## cubic diamond (C), Be<sub>C</sub> defect, net spin moment: 3 μB for charge +1, 2 μB for charge 0
r²SCAN results
remark: the spin is unsure; one charge would lose its carrier to a band; such values missed their lab check
relaxation energy in charge state 0, from the equilibrium geometry of charge state +1: 0.13 eV

## thermal ALD of RhAl on Al/Rh-terminated RhAl(110) using Rh(CH<sub>2</sub>CHCH<sub>2</sub>)(CO)<sub>2</sub>, Al(CH<sub>3</sub>)<sub>2</sub>Cl and H<sub>2</sub> in sequence, doses: 10 Pa for 2 s then 100 Pa for 10 s then 100 Pa for 10 s, with 5 s purges
a mean-field microkinetic model on optB88-vdW//rev-vdW-DF2 (worse than guessing on published processes) results
remark: this model missed its lab check; the model has no sink for the precursor's carbon, so any that stays limits growth
low-temperature edge of the ALD window for temperatures scanned from 50 to 400 °C: 375 °C

## monoclinic (P21/c) HfO2 with Y on 6.25% of the cation sites, Ce on 3.12% of the cation sites and compensating vacancies on 1.56% of the O sites, stress-free, one quasi-random Hf29Y2CeO63 cell
r²SCAN results
remark: not checked against measurements
total energy relative to the ferroelectric orthorhombic phase (Pca21): -39.9 meV per formula unit

## solid W(iPr-amd)(C5Me5)(CO)2, molecular crystal, space group P212121, 4 formula units per primitive cell
r2SCAN-D4//rev-vdW-DF2 results
remark: the same calculation in rev-vdW-DF2 missed its lab check on differences between like compounds
ΔE<sub>sub</sub> (static, no vibrations): 125.6 kJ/mol
sublimation enthalpy at 298 K from the static energy with a −2RT correction: 120.6 kJ/mol
ΔE<sub>disp</sub> (D4 part of the static sublimation energy): 80.9 kJ/mol

## gas-phase ligand exchange Pt(acac)2 + AlH(CH3)2 → PtH(acac) + Al(acac)(CH3)2, acac: acetylacetonate
PW6B95-D3(BJ)//ωB97X-D3(BJ) results
remark: not checked against measurements
singlet TS enthalpy relative to isolated reactants (T = 298 K): -20.4 kJ/mol

## hexagonal C1 Si1 in No. 186, In on Si's site at the single Shockley stacking fault (4,2) on (0001), 6H, Zhdanov sequence towards the Si face, q = -1
HSE06 on r2SCAN geometries results
remark: not checked against measurements
dopant segregation energy at the site closest to the fault plane, taken from the side of the polar fault with the lower dopant energy, negative values meaning segregation is favored: 0.018 eV
dopant segregation energy at the most favorable site near the fault, taken from the side of the polar fault with the lower dopant energy, negative values meaning segregation is favored: -0.046 eV

## gaseous Mo(allyl)3, name: tris(allyl)molybdenum
ωB97M-V//ωB97X-D3(BJ) results
ground-state multiplicity: 2

## single Cu adatom on Cu(111) with a 3:1 Cu:Si mixed surface layer
r2SCAN+rVV10 results
remark: the added element's arrangement is assumed
d<sub>min</sub>(adatom–Si) at the lowest-energy adsorption site: 2.24 Å
z<sub>ad</sub> − z<sub>top</sub>(clean) at the lowest-energy site: 1.70 Å
Bader charge in the ground-state adsorption site: -0.06 e
adatom local spin magnetic moment, magnitude, by Hirshfeld analysis at the energetically most favorable site: 0.00 Bohr magnetons

## vacancy-compensated La-doped ZrO<sub>2</sub> (monoclinic, P21/c) with 6.25% La on cation sites and 1.56% vacancies on O sites, on a (111) polar-phase template at +1% epitaxial strain, in its own energetically favored orientation, one Zr<sub>30</sub>La<sub>2</sub>O<sub>63</sub> quasirandom configuration
GGA-PBEsol results
remark: not checked against measurements
mean strain-clamped static permittivity, electronic plus ionic: 22.8
static ε<sub>zz</sub> at fixed strain, z along the film normal, the long axis at about 55° and the twofold axis at about 55° to z, and z within the obtuse angle: 23.8
one third of the trace of the optical dielectric tensor: 5.47
lowest principal static dielectric constant at constant strain: 20.2
middle eigenvalue of the static dielectric tensor at fixed strain: 23.4
ε<sub>max</sub>^S (static, largest principal value): 24.9

## decomposition of surface-bound SiHF<sub>3</sub> to surface-bound SiHF<sub>2</sub> and fluorine adatom on Ru(0001)
harmonic transition-state theory on optB88-vdW//rev-vdW-DF2 results
remark: the same calculation in rev-vdW-DF2 missed its lab check on barriers; the path may rise further; it probably has a faster way to split; only an estimate, as no saddle converged
log10 of the forward rate coefficient in s⁻¹ at 200 °C: 3.8
log10 of the forward rate coefficient in s⁻¹ at 300 °C: 5.2
log10 of the forward rate coefficient in s⁻¹ at 400 °C: 6.2
log10 k<sub>b</sub> (s⁻¹ per site, unit coverages) at 300 °C: 1.2
log10 of the reactive sticking coefficient at 300 °C: -7.6

## short-circuited VN(001)/BaTiO<sub>3</sub>(001)/VN(001) heterostructure with BaTiO<sub>3</sub> in the tetragonal P4mm phase, 17 cation planes thick, ending in TiO2, rock-salt VN strained to fit the film, abrupt single-domain model, at the interface that the polarization points toward
r2SCAN+rVV10 results
remark: not checked against measurements
interface distance d from the film's terminal cations to the electrode's first atomic layer: 2.02 Å
first-layer buckling of the electrode: 0.15 Å
Bader charge per unit area of the electrode half nearer the interface: 2.04 e/nm²
average Bader charge of the film's outermost O atoms: -1.27 e
largest outward offset of the film's O from its terminal cation layer: -0.03 Å

## O vacancy near the amorphous SiO<sub>2</sub>/amorphous InGaZnO<sub>4</sub> interface, 2.2 Å into the amorphous InGaZnO4 from interface 1, total charge 0, reaction: the O vacancy + H2 → 2 H on its cations
r²SCAN results
remark: one path at one site in one model; may include a change elsewhere in the stack; not checked against measurements
E<sub>a</sub>,fwd: 0.67 eV
reverse reaction barrier: 0.72 eV
reaction energy (negative = exothermic): -0.06 eV

## first transition state in the aqueous cleavage of the Si-Si bond of Si(OH)-Si under the dimer of a nine-atom cage cut from Si(100) and capped with H (a cluster model of silicon) by HF2⁻, 3 further explicit waters, etchant at 1 mol/L, associative path; at this point: Si-F forms and 2 H transfers
B3LYP-D4/C-PCM results
Si–Si distance to the leaving group: 2.356 Å
magnitude of the imaginary frequency ν‡: 130 cm^-1
internuclear distance of the nascent Si–F bond: 2.163 Å
∠(forming bond, bond to LG): 82 deg

## F at the (310)[001] Σ5 STGB of bcc W, at interstitial sites, 3.15 atoms nm⁻² of solute
PBEsol + Landauer transport results
remark: the same calculation in r2SCAN missed its lab check on pure metals' clean boundaries; may not be converged
added area-specific resistance vs. the undoped boundary: 0.32 fΩ m²
specific resistance: 1.35 fΩ m²
average electron reflection coefficient: 56.3 %
conductance per area from the Landauer formula: 0.4163 ×10¹⁵ S/m²

## gas-phase abstraction Ru(C6H6)(chd) + NH2 → Ru(cyclo[CH2CHCHCHCHCH])(C6H6) + NH3, chd: 1,3-cyclohexadiene
PW6B95-D3(BJ)//ωB97X-D3(BJ) results
remark: the same calculation in ωB97M-V missed its lab check on transition metals' reaction enthalpies
H(products) − H(reactants) at 298 K: -97.6 kJ/mol

## amorphous Si3N4 with 4.3 NH2 and 4.3 NH per nm², etch step (*N)3Si(NH2) + H2O(g) → (*N)3Si(OH) + NH3(g) (H2O replacing NH2), at the Si that starts bonded to N at 1.72, N at 1.75, N at 1.77 and N at 1.77 Å, whose 1.72 Å bond breaks, 1.16 nm² cell
RPBE//r2SCAN+rVV10 results
remark: not checked against measurements; its edge-sharing tetrahedra may be unusually reactive; one patch of a glass that a learned potential made; one site of one small amorphous model; the surface is metastable, as it has a lower form
net energy change from isolated reactants to isolated products: -0.60 eV
ΔE<sub>rxn</sub> from isolated reactants to adsorbed products (before desorption): -0.59 eV
E<sub>des</sub> of the gaseous product: -0.01 eV

## Pb on Pd's site in amorphous Pd78Cu6Si16, mean over sites
RPBE on r2SCAN geometries results
remark: not checked against measurements; a learned potential made the glass
energy of substitution with Pb and Pd chemical potentials taken from the bulk elements: 0.57 eV

## a-InGaZnO<sub>4</sub> (6.9 OH/nm²), reaction O-[C3H9Si]* + HfCl4 → O-HfCl3* + [C3H9Si]Cl at a full inhibitor layer of (dimethylamino)trimethylsilane (bound by SiMe3(NMe2) + H* → SiC3H9* + C2H7N; 3.4 per nm²), less one molecule per cell,, 1.16 nm² supercell, gas pressure 10 Pa
transition-state theory on optB88-vdW//r2SCAN+rVV10 results
remark: not checked against measurements; one patch of a glass that a learned potential made; the slab has a lower form; with estimated vibrations
log10(k/s⁻¹) from the adsorbed state at 250 °C: 0.5

## isolated slab of 8 cation layers cleaved from bulk Fm-3m fluorite CeO<sub>2</sub> parallel to (110), 2 O replaced by 2 F apiece on each surface per 42 Å² cell
r2SCAN+rVV10 results
remark: not checked against measurements; the k-mesh can miss a band edge
electron affinity from the bulk CBM, averaged over both surfaces: 7.26 eV

## nitrogen-decorated oxygen vacancy close to the a-Al<sub>2</sub>O<sub>3</sub>/bixbyite-In<sub>2</sub>O<sub>3</sub>(001) interface, located in bixbyite-type In<sub>2</sub>O<sub>3</sub> at a distance of 7.3 Å from interface 1
HSE results
remark: one site in one model; not checked against measurements
binding energy E<sub>b</sub> referenced to an isolated N atom, positive for a bound state, with the defect charge unchanged at +2: 1.61 eV
binding energy E<sub>b</sub> referenced to an isolated N atom, positive for a bound state, with the defect charge unchanged at +1: 2.55 eV
binding energy E<sub>b</sub> referenced to an isolated N atom, positive for a bound state, with the defect charge unchanged at 0: 3.82 eV
nitrogen binding energy referenced to the isolated atom (Fermi energy at the center of the bixbyite In<sub>2</sub>O<sub>3</sub> bandgap, positive if favorable): 1.61 eV
N removal energy referenced to the free atom at E<sub>F</sub> = E<sub>v</sub> + E<sub>g</sub> of bixbyite In<sub>2</sub>O<sub>3</sub> (positive if bound): 4.36 eV

## clean α-Al<sub>2</sub>O<sub>3</sub>(0001) surface, surface Al atom (bonded to 3 O, and to Cl of the adsorbate; 0.3 Å above the adsorbate-free surface's top heavy atom; one of 3 alike) beside reacted SnCl4 (split into Cl3Sn (on Al and O) and Cl (on Al)), adsorbate coverage of 0.73 per nm²
HSE06 ΔSCF on r2SCAN+rVV10 geometries results
remark: its lab check passed, but had no case like this; its calibration, in a metal, may not carry over; other products may be lower
Al 2p3/2 core-electron binding energy (CEBE) from the adsorbate-free substrate's vacuum level on a scale anchored to one measured line: 79.44 eV

## surface reaction C<sub>2</sub>H<sub>5</sub>(ads) → CH<sub>3</sub>CH(ads) + H(ads) on C49-TiSi<sub>2</sub>(021) with Si termination (lattice parameters a < c < b)
harmonic transition-state theory on r2SCAN+rVV10//rev-vdW-DF2 results
remark: the same calculation in rev-vdW-DF2 missed its lab check on barriers
log10 of the forward rate coefficient in s⁻¹ at 200 °C: 3.3
log10 of the forward rate coefficient in s⁻¹ at 300 °C: 5.0
log10 of the forward rate coefficient in s⁻¹ at 400 °C: 6.1
log10 k<sub>b</sub> (s⁻¹ per site, unit coverages) at 300 °C: 8.2

## the aqueous reaction HF + SiH2(OH)(GeH3) → SiH2F(OH) + GeH4, undissociated molecules at 1 mol/L in pure water, no explicit solvent
PBE0-D3(BJ)/SMD//B3LYP-D4 results
remark: checked against only a few measurements; the continuum hydrates HF too weakly
Gibbs free energy of reaction at 25 °C: -117.9 kJ/mol

## transition state of the gas-phase oxidative addition Ru(C2H5)Cp(CO) + CH4 → RuH(C2H5)(CH3)Cp(CO), step 1 of 2 along the singlet reaction coordinate
ωB97X-D3(BJ) results
C-H internuclear distance for the bond broken in going from reactants to products: 1.10 Å
Mayer bond order (MBO) of the C–H bond cleaved during the reaction: 0.97
r(Ru–C) for the bond made in the reaction: 3.45 Å
MBO of the Ru–C bond that forms in the reaction: 0.05
r(Ru–H) for the bond made in the reaction: 2.47 Å
MBO of the Ru–H bond that forms in the reaction: 0.05

## nickel–CH<sub>3</sub>C(O)CHC(CH<sub>2</sub>)O fragment on the Si-terminated NiSi<sub>2</sub>(111) surface
optB88-vdW//rev-vdW-DF2 results
remark: the same calculation in rev-vdW-DF2 missed its lab check
formation energy ΔE<sub>f</sub> with respect to solid nickel and gaseous CH<sub>4</sub>, H<sub>2</sub>O and H<sub>2</sub>: 3.61 eV

## cubic BAs in No. 216, F<sub>As</sub> defect, charge state +1, 1 unpaired electron, off-center F, free-carrier scattering neglected
r2SCAN + T-matrix and Boltzmann transport results
remark: this method missed its lab check on dopants that give free carriers; leaves out scattering by the defect's spin or reorientation
number density of defects degrading the 300 K lattice thermal conductivity by 10%: 2.7e+17 per cm³
number density of defects degrading the 300 K lattice thermal conductivity by 50%: 2.7e+18 per cm³

## oxidation of the Si-Si bond in the silicon cluster model SiH<sub>2</sub>(SiH<sub>3</sub>)-SiH<sub>3</sub> by Cl<sub>2</sub> in aqueous solution, oxidation by a one-step mechanism, 1 mol dm⁻³ etchant, 3 explicit water molecules added
ωB97M-V/SMD//B3LYP-D4 results
remark: this method missed its lab check
electronic energy of the entrance-channel complex relative to the separated-reactant asymptote: -24.1 kJ/mol
electronic energy of the transition state relative to the separated reactants (Si-O forms, Si-Cl forms, Si-Si breaks, Cl-Cl breaks and 2 H transfers): 46.5 kJ/mol
ΔE<sub>elec</sub> of the product complex vs. separated reactants: -424.7 kJ/mol

## unsupported (010) nanosheet comprising 6 cationic layers of orthorhombic Pca21-HfO<sub>2</sub>, polar axis: c, adsorbate: O as peroxide, atoms added per face per cell: 1, cell area: 26 Å²
HSE06 on r2SCAN+rVV10 geometries results
remark: not checked against measurements; the k-mesh can miss a band edge
mean ionization potential (IP) of the top and bottom surfaces: 8.19 eV
electron affinity χ (two-surface average): 2.51 eV
calculated E<sub>gap</sub> (counting any surface states): 5.7 eV

## NiCl* → Ni* + Cl* on the Al,Ni-terminated (110) face of NiAl
rev-vdW-DF2 results
length of the breaking Ni-Cl bond in the transition state: 3.06 Å
abs(ν<sub>imag</sub>) at the TS, rigid slab: 60 cm^-1
total net Bader charge of the adsorbed species in the TS geometry: -1.30 e
change in forward activation energy on including zero-point energy: -0.01 eV

## HfZrO4 in Pc, vacancy of O, polar orthorhombic phase, Hf and Zr in alternate (001) planes, charge +1, spin 1/2, on the O site with 1 Hf and 2 Zr at a mean 2.11 Å, about C1 symmetry, nucleus: O with 2 Zr at 2.11 to 2.36 Å and 2 Hf at 2.18 to 2.19 Å, 4.5 Å from the atom with the most spin
r2SCAN on HSE06 geometries results
nuclear quadrupole coupling constant of ¹⁷O: -0.95 MHz
spin density integrated over the atom's Voronoi cell: 0.060 electrons

## the reaction cyclo[C(CH2CH3)(Si)CHCHCHCH]* → (EtCp)* + Si* on Ni/Si-terminated NiSi(010) (axes b < a < c)
optB88-vdW//rev-vdW-DF2 results
remark: the same calculation in rev-vdW-DF2 missed its lab check
transition-state energy relative to the adsorbed reactant: 0.51 eV

## regular Si-O bonding site near the all-amorphous interface of HfO<sub>2</sub> on SiO<sub>2</sub>, 1.3 Å into the amorphous SiO2 from interface 1, total charge 0, reaction: Si-O + a free H atom → Si• + H-O
r2SCAN+rVV10 results
remark: one path at one site in one model; the bonds that change differ from those named; the path may cross electronic states; an end point may not be fully relaxed; more than one step, with one saddle converged; not checked against measurements
E<sub>a</sub>,fwd: 1.95 eV